According to DFT-r2SCAN, an O atom (bonded to 2 In and 1 Zn at 1.92 to 2.09 Å) in amorphous InGaZnO4 (cooled at 270 K/ps) (defect-free, quenched sample 5) (remark: such values missed their lab check; a learned potential made the glass) has a nuclear quadrupole coupling constant C_Q of ¹⁷O of 5.30 MHz and a quadrupolar asymmetry of 0.30.
At the HSE06 on r²SCAN geometries level, an O atom (bonded to 1 In and 2 Ga; 2.93 Å from the defect) at interstitial H (charge -1; as H on metal; nearest metals Ga at 1.6 Å, In at 2.7 Å, Zn at 2.8 Å, In at 3.1 Å and Ga at 3.5 Å) in amorphous indium gallium zinc oxide with an atomic ratio of In:Ga:Zn = 2:2:1 (remark: such values missed their lab check; a learned potential made the glass; usually not the lowest form at this charge; includes a lasting rearrangement of the glass) shows a nuclear quadrupole coupling constant C_Q of ¹⁷O of 4.30 MHz.
At the DFT-r2SCAN level, an O atom (bonded to 3 In and 1 Zn; 2.60 Å from the defect) at an O vacancy holding one H (charge +1; as H on metal; the missing O was bonded to 4 In; nearest metals In at 2.1 Å, In at 2.2 Å, In at 2.2 Å, In at 2.4 Å and Zn at 3.5 Å) in indium zinc oxide (amorphous, 1 In per 1 Zn) (remark: such values missed their lab check; a learned potential made the glass) shows a nuclear quadrupole coupling constant C_Q of ¹⁷O of 1.68 MHz and a quadrupolar asymmetry of 0.26.
At the LAK on r²SCAN geometries level, an O atom (bonded to 1 In and 2 Ga; to 2 In and 2 Ga without the defect; 2.32 Å from the defect) at an O vacancy holding one H (charge -1; as H on metal; the missing O was bonded to 2 In and 1 Ga; nearest metals Ga at 1.8 Å, In at 2.2 Å, In at 2.2 Å, Ga at 3.4 Å and In at 3.5 Å) in amorphous In-Ga-Zn oxide (In:Ga:Zn = 2:3:1) (remark: such values missed their lab check; a learned potential made the glass; it may ionize in a larger cell; metals trap two of the electrons, and in HSE06 such forms are almost never as stable as charge +1; includes a lasting rearrangement of the glass) shows a nuclear quadrupole coupling constant C_Q of ¹⁷O of 3.34 MHz.